First-principles data

Calculations on Cs2KInCl4 in Cm with AM05 yield a calculated bandgap energy of 3.10 eV.
Calculations on Pb3Zn4S3Te4 in R3m, #160 with r2SCAN yield a calculated bandgap energy of 0.00 eV.
Calculations on ReFeAl in I4mm with PBEsol yield a calculated bandgap energy of 0.00 eV.
Calculations on ordered Sc3Al0.5Ga0.5O in Fmmm, #69 (uniaxially strained by -1.5% along [010]) with r2SCAN+SOC yield a calculated bandgap energy of 0.00 eV.